Compound & Case & Method & Remark & Result \\
\hline
SiO2 on strained Si0.75Ge0.25(110), lattice-matched in-plane to Si & Si dangling bond (backed by three Si, a centre of the Pb family) near the interface, 0.7 Å into the Si0.75Ge0.25 from interface 2, total charge 0, reaction: Si• + H2 → Si-H + H & HSE06 + transition-state theory with a kT/h prefactor & one path at one site in one model; the released atom ends up bonded, not free; this method missed its lab check & log10 of the zero-point-corrected forward rate per second (at 125 °C) 2.4; log10 of the zero-point-corrected forward rate per second (at 400 °C) 6.9; log10 of the zero-point-corrected reverse rate per second (at 125 °C) 7.1; log10 of the zero-point-corrected reverse rate per second (at 400 °C) 9.7 \\
Si•(O₂Si) dangling bond near the Si(110)/SiO2 boundary & 1.4 Å into the amorphous SiO2 from interface 1, total charge 0, reaction: Si-H → H in one of that atom's back bonds & RPBE + transition-state theory with a kT/h prefactor & one path at one site in one model; the bonds that change differ from those named; a lower spin state wasn't relaxed; the same calculation in HSE06 missed its lab check & log10 of the zero-point-corrected forward rate per second (at 125 °C) -18.0; log10 of the zero-point-corrected forward rate per second (at 400 °C) -5.1; log10 of the zero-point-corrected reverse rate per second (at 125 °C) 2.2; log10 of the zero-point-corrected reverse rate per second (at 400 °C) 6.8 \\
a Si dangling bond (backed by three O) near the interface of SiO2 on the polar faces of 4H-SiC & 4.6 Å into the amorphous SiO2 from interface 1, the Si face, (0001), of 4H-SiC against SiO2, total charge 0, reaction: Si-H + H2O → Si-OH + H2 & HSE06 + transition-state theory with a kT/h prefactor & one path at one site in one model; not checked against measurements & log10 of the zero-point-corrected forward rate per second (at 125 °C) -8.7; log10 of the zero-point-corrected forward rate per second (at 400 °C) 0.4; log10 of the zero-point-corrected reverse rate per second (at 125 °C) -20.1; log10 of the zero-point-corrected reverse rate per second (at 400 °C) -6.4 \\
O vacancy in the vicinity of the a-In3GaZn2O8/a-Al2O3 interface & 0.4 Å into the amorphous In3GaZn2O8 from interface 1, total charge +1, reaction: H in the O vacancy → the vacancy + H on a nearby anion & HSE06 + transition-state theory with a kT/h prefactor & one path at one site in one model; not checked against measurements & log10 of the zero-point-corrected forward rate per second (at 125 °C) -7.8; log10 of the zero-point-corrected forward rate per second (at 400 °C) 0.9; log10 of the zero-point-corrected reverse rate per second (at 125 °C) -5.2; log10 of the zero-point-corrected reverse rate per second (at 400 °C) 2.4 \\
O vacancy near the interfaces of HfO2 over SiO2 on Si(001) & 2.1 Å into the amorphous SiO2 from interface 3, the second interface of SiO2 with HfO2, total charge 0, reaction: Si-Si + H2 → Si-H + H-Si & r2SCAN+rVV10 + transition-state theory with a kT/h prefactor & one path at one site in one model; not checked against measurements & log10 of the zero-point-corrected forward rate per second (at 125 °C) -6.8; log10 of the zero-point-corrected forward rate per second (at 400 °C) 1.5; log10 of the zero-point-corrected reverse rate per second (at 125 °C) -28.1; log10 of the zero-point-corrected reverse rate per second (at 400 °C) -11.1 \\
regular Al-O bond near the interface of Al2O3 on GaN(0001) & 1.6 Å into the amorphous Al2O3 from interface 1, the Ga face, (0001), of GaN against Al2O3, total charge 0, reaction: among the atoms of Al-O + H2, a step that breaks Ga-O, O-Al and H-H and forms Ga-H and O-H & HSE06 + transition-state theory with a kT/h prefactor & one path at one site in one model; a more direct path may be much lower; not checked against measurements & log10 of the zero-point-corrected forward rate per second (at 125 °C) 3.0; log10 of the zero-point-corrected forward rate per second (at 400 °C) 7.3; log10 of the zero-point-corrected reverse rate per second (at 125 °C) 8.3; log10 of the zero-point-corrected reverse rate per second (at 400 °C) 10.4 \\
N vacancy near the interface of Si3N4 deposited on the polar faces of Al0.25Ga0.75N & 1.2 Å into the amorphous Si3N4 from interface 1, the metal face, (0001), of Al0.25Ga0.75N against Si3N4, total charge +2, reaction: H in the N vacancy → the vacancy + H on a nearby anion & HISS + transition-state theory with a kT/h prefactor & one path at one site in one model; a higher saddle may be missing; more than one step, with one saddle converged; not checked against measurements & log10 of the zero-point-corrected forward rate per second (at 125 °C) -21.2; log10 of the zero-point-corrected forward rate per second (at 400 °C) -7.1 \\
O vacancy in the vicinity of the a-InGaZnO4/a-Al2O3 interface & 1.6 Å into the amorphous InGaZnO4 from interface 2, total charge +2, reaction: H in the O vacancy + H on a nearby anion → the vacancy + H2 & r2SCAN + transition-state theory with a kT/h prefactor & one path at one site in one model; an end point may not be fully relaxed; the reactants have a lower arrangement; not checked against measurements & log10 of the zero-point-corrected forward rate per second (at 125 °C) 0.4; log10 of the zero-point-corrected forward rate per second (at 400 °C) 5.7 \\
Ga dangling bond back-bonded to three N atoms near the Al2O3/Al0.25Ga0.75N(0001) interface & 0.9 Å into the Al0.25Ga0.75N from interface 1, the Ga face, (0001), of Al0.25Ga0.75N against Al2O3, total charge 0, reaction: Ga-H + H2O → Ga-OH + H2 & RPBE + transition-state theory with a kT/h prefactor & one path at one site in one model; not checked against measurements & log10 of the zero-point-corrected forward rate per second (at 125 °C) 3.4; log10 of the zero-point-corrected forward rate per second (at 400 °C) 7.5 \\
an N dangling bond (backed by three Ga) near the interface of Si3N4 on the polar faces of GaN & 0.8 Å into the GaN from interface 2, the N face, (000-1), of GaN against Si3N4, total charge 0, reaction: N-H → bare N + H on a nearby anion & HSE06 + transition-state theory with a kT/h prefactor & one path at one site in one model; not checked against measurements & log10 of the zero-point-corrected forward rate per second (at 125 °C) 4.7; log10 of the zero-point-corrected forward rate per second (at 400 °C) 8.3; log10 of the zero-point-corrected reverse rate per second (at 125 °C) 6.3; log10 of the zero-point-corrected reverse rate per second (at 400 °C) 9.2 \\
an O vacancy near the interface of amorphous HfO2 on amorphous InGaZn4O7 & 0.6 Å into the amorphous InGaZn4O7 from interface 1, total charge +1, reaction: H in the O vacancy → the vacancy + H on a nearby anion & r2SCAN + transition-state theory with a kT/h prefactor & one path at one site in one model; not checked against measurements & log10 of the zero-point-corrected forward rate per second (at 125 °C) 2.2; log10 of the zero-point-corrected forward rate per second (at 400 °C) 6.8 \\
vacant O site near the interface of orthorhombic-phase Hf0.5Zr0.5O2(100) on amorphous Al2O3 & 0.7 Å into the amorphous Al2O3 from interface 1, total charge +1, reaction: H in the O vacancy → the vacancy + H on a nearby anion & HISS + transition-state theory with a kT/h prefactor & one path at one site in one model; not checked against measurements & log10 of the zero-point-corrected forward rate per second (at 125 °C) -34.4; log10 of the zero-point-corrected forward rate per second (at 400 °C) -14.9; log10 of the zero-point-corrected reverse rate per second (at 125 °C) 9.1; log10 of the zero-point-corrected reverse rate per second (at 400 °C) 10.9 \\
As dangling bond (backed by two Ga and one As) near the interface of Al2O3 on As-terminated GaAs(001) & 1.2 Å into the GaAs from interface 1, the upper As-terminated (001) face of GaAs against Al2O3, total charge 0, reaction: As• + H2 → As-H + H & r2SCAN+rVV10 + transition-state theory with a kT/h prefactor & one path at one site in one model; a route with other bond changes is lower; the released atom ends up bonded, not free; not checked against measurements & log10 of the zero-point-corrected forward rate per second (at 125 °C) 4.7; log10 of the zero-point-corrected forward rate per second (at 400 °C) 8.3; log10 of the zero-point-corrected reverse rate per second (at 125 °C) 7.7; log10 of the zero-point-corrected reverse rate per second (at 400 °C) 10.1 \\
regular silicon-oxygen bond near the interface of amorphous La2O3 on amorphous SiO2 & 2.7 Å into the amorphous SiO2 from interface 1, total charge 0, reaction: Si-O + H2O → Si-OH + H-O & RPBE + transition-state theory with a kT/h prefactor & one path at one site in one model; more than one step, with one saddle converged; not checked against measurements & log10 of the zero-point-corrected forward rate per second (at 125 °C) 9.7; log10 of the zero-point-corrected forward rate per second (at 400 °C) 11.3; log10 of the zero-point-corrected reverse rate per second (at 125 °C) -8.4; log10 of the zero-point-corrected reverse rate per second (at 400 °C) 0.5 \\
Si dangling bond with two Si and one O back bonds near the Si(001)/HfO2 interface & 0.6 Å into the Si from interface 2, the lower (001) face of Si against HfO2, total charge +1, reaction: Si-H + H on an anion → bare Si + H2 & r2SCAN + transition-state theory with a kT/h prefactor & one path at one site in one model; the reactants have a lower arrangement; the same calculation in HSE06 missed its lab check & log10 of the zero-point-corrected forward rate per second (at 125 °C) -4.4; log10 of the zero-point-corrected forward rate per second (at 400 °C) 2.9 \\
an O vacancy near the interface of amorphous Al2O3 on amorphous InGa3Zn2O8 & 1.2 Å into the amorphous Al2O3 from interface 1, total charge 0, reaction: the O vacancy + H2 → 2 H on its cations & r2SCAN + transition-state theory with a kT/h prefactor & one path at one site in one model; not checked against measurements & log10 of the zero-point-corrected forward rate per second (at 125 °C) 6.3; log10 of the zero-point-corrected forward rate per second (at 400 °C) 9.3 \\
O vacancy in the vicinity of the a-InGaZnO4/a-HfO2 interface & 0.0 Å into the amorphous HfO2 from interface 1, total charge +2, reaction: H in the O vacancy + H on a nearby anion → the vacancy + H2 & HISS + transition-state theory with a kT/h prefactor & one path at one site in one model; may include a change elsewhere in the stack; not checked against measurements & log10 of the zero-point-corrected forward rate per second (at 125 °C) -7.2; log10 of the zero-point-corrected forward rate per second (at 400 °C) 1.3 \\
a regular O atom near the interface of amorphous SiO2 on amorphous InGaZnO4 & 1.5 Å into the amorphous SiO2 from interface 2, total charge +1, reaction: among the atoms of O-H, a step that breaks Ga-O, Zn-O, Zn-O and O-H and forms Ga-O and O-H & r2SCAN + transition-state theory with a kT/h prefactor & one path at one site in one model; a more direct path may be much lower; an end point may not be fully relaxed; more than one step, with one saddle converged; not checked against measurements & log10 of the zero-point-corrected forward rate per second (at 125 °C) -1.0; log10 of the zero-point-corrected forward rate per second (at 400 °C) 4.9; log10 of the zero-point-corrected reverse rate per second (at 125 °C) 0.6; log10 of the zero-point-corrected reverse rate per second (at 400 °C) 5.9 \\
near-interface regular Si-Si bond in Si4O5N2 on Si(001) & 0.1 Å into the amorphous Si4O5N2 from interface 2, total charge 0, reaction: Si-Si + H2 → Si-H + H-Si & r2SCAN + transition-state theory with a kT/h prefactor & one path at one site in one model; more than one step, with one saddle converged; not checked against measurements & log10 of the zero-point-corrected forward rate per second (at 125 °C) -12.9; log10 of the zero-point-corrected forward rate per second (at 400 °C) -2.1; log10 of the zero-point-corrected reverse rate per second (at 125 °C) 2.6; log10 of the zero-point-corrected reverse rate per second (at 400 °C) 7.1 \\
dangling bond on an N atom bonded to two Si, near the Si3N4–Si(001) interface & 0.1 Å into the Si from interface 2, total charge 0, reaction: N-H → bare N + H in a nearby bond & HISS + transition-state theory with a kT/h prefactor & one path at one site in one model; not checked against measurements & log10 of the zero-point-corrected forward rate per second (at 125 °C) -22.1; log10 of the zero-point-corrected forward rate per second (at 400 °C) -7.6; log10 of the zero-point-corrected reverse rate per second (at 125 °C) -0.5; log10 of the zero-point-corrected reverse rate per second (at 400 °C) 5.2 \\
O vacancy in the vicinity of the a-In2O3/a-HfO2 interface & 2.0 Å into the amorphous HfO2 from interface 1, total charge +1, reaction: H in the O vacancy → the vacancy + H on a nearby anion & r2SCAN + transition-state theory with a kT/h prefactor & one path at one site in one model; not checked against measurements & log10 of the zero-point-corrected forward rate per second (at 125 °C) -5.7; log10 of the zero-point-corrected forward rate per second (at 400 °C) 2.1 \\
Ge dangling bond backed by two Ge atoms and one Si atom near the interface of SiO2 on Si0.25Ge0.75(001) at its own lattice constant & 0.5 Å into the Si0.25Ge0.75 from interface 2, total charge +1, reaction: Ge-H + H in a bond of the channel → bare Ge + H2 & HISS + transition-state theory with a kT/h prefactor & one path at one site in one model; the same calculation in HSE06 missed its lab check & log10 of the zero-point-corrected forward rate per second (at 125 °C) -7.0; log10 of the zero-point-corrected forward rate per second (at 400 °C) 1.4; log10 of the zero-point-corrected reverse rate per second (at 125 °C) 3.0; log10 of the zero-point-corrected reverse rate per second (at 400 °C) 7.3 \\
a regular Si-Si bond near the interface of SiO2 on Si0.5Ge0.5(001) strained to Si & 1.6 Å into the Si0.5Ge0.5 from interface 1, total charge 0, reaction: among the atoms of Si-Si + H2O, a step that breaks Si-Si and O-H and forms Si-O, Si-H and Si-O & HSE06 + transition-state theory with a kT/h prefactor & one path at one site in one model; a more direct path may be much lower; not checked against measurements & log10 of the zero-point-corrected forward rate per second (at 125 °C) -17.1; log10 of the zero-point-corrected forward rate per second (at 400 °C) -4.6; log10 of the zero-point-corrected reverse rate per second (at 125 °C) -14.3; log10 of the zero-point-corrected reverse rate per second (at 400 °C) -2.9 \\
an O vacancy near the interface of amorphous Al2O3 on bixbyite In2O3(001) & 1.9 Å into the amorphous Al2O3 from interface 1, total charge +2, reaction: H in the O vacancy + H on a nearby anion → the vacancy + H2 & HSE06 + transition-state theory with a kT/h prefactor & one path at one site in one model; not checked against measurements & log10 of the zero-point-corrected forward rate per second (at 125 °C) -5.8; log10 of the zero-point-corrected forward rate per second (at 400 °C) 2.1; log10 of the zero-point-corrected reverse rate per second (at 125 °C) 5.7; log10 of the zero-point-corrected reverse rate per second (at 400 °C) 8.9 \\